With r²SCAN, we obtain for N2ScTi (No. 141) a net magnetization of 0.00 μB per atom. With r²SCAN, we obtain for As2Li3Lu (No. 164) a net magnetization of 0.00 μB per atom. Calculations on Al3Br12La (No. 152) with r²SCAN+rVV10 yield a net magnetization of 0.00 μB per atom. With r²SCAN, we obtain for AcAlSiH (P3m1) a net magnetization of 0.00 μB per atom. Calculations on cubic perovskite AgF3Zn with HSE yield a net magnetization of 0.00 μB per atom. With r²SCAN, we obtain for Be2CuNi (No. 225) a net magnetization of 0.00 μB per atom. With r²SCAN, we obtain for Al2Cu4Pd (No. 12) a net magnetization of 0.00 μB per atom. With r²SCAN, we obtain for KPbSc (No. 216) a net magnetization of 0.00 μB per atom. Calculations on SnO (Fm-3) with r²SCAN yield a net magnetization of 0.00 μB per atom. Calculations on LaN4Os2Sr (No. 139) with GGA-PBEsol yield a net magnetization of 0.00 μB per atom. Calculations on Be3CoNi (No. 10) with r²SCAN yield a net magnetization of 0.00 μB per atom. With r²SCAN+rVV10, we obtain for CoTaTe2 (No. 14) a net magnetization of 0.00 μB per atom.